1T-CrTe2
functional: BEEF-vdW
formation energy: -0.19 eV per atom

A15 Mo3Ga
functional: r²SCAN
highest phonon frequency at q = 0 for the cell used in the calculation: 282.1 cm^-1
Voigt-Reuss-Hill Poisson ratio ν_VRH: 0.279
aggregate compressional wave velocity VP: 6.486 km/s
vt (polycrystal): 3.589 km/s
ΘD (elastic): 481.6 K

SrGe2 (space group I41/amd)
functional: GGA-PBEsol
out-of-plane (c-axis) ρλ product: 32.05 10⁻¹⁶ Ω m²

Pd3In (space group Pm-3m), +1.6% strain along the [110] axis, no transverse cell relaxation
functional: GGA-PBEsol
remark: without LO-TO splitting
maximum zone-center phonon frequency (no LO-TO splitting): 198 cm^-1

Na2LaO6I (space group R-3)
functional: r²SCAN
low-frequency dielectric constant: 15.2

LiCuGa2Se4 (space group I-42m)
functional: DD-r²SCANH
calculated electronic band gap: 1.77 eV

Cs4Mg2Cd2As3P (space group Fmm2)
functional: HSE
calculated electronic band gap: 1.29 eV

Ti2CO (space group P4/mmm)
functional: r²SCAN
density of electronic states g(E) within roughly 0.2 eV on either side of the Fermi level: 0.442 states/eV per atom
average vF: 5.730 10⁵ m/s